Crystal; Space group; Case; Functional; Remark; Result
TaPtSe4; P2/m; at 2 GPa; r2SCAN+D3(BJ); -; electronic density of states near the Fermi level (within about 0.2 eV) 0.520 states/eV per atom
Cs2TcFCl5; I4mm; -; SevenNet-0 (machine-learned potential); without LO-TO splitting; highest-frequency Γ mode without LO–TO splitting 478 cm-1